Simulation summary

r²SCAN predicts that NiPt(10-10) (P6_3/mmc) has a γ_surf of 1.67 J m-2.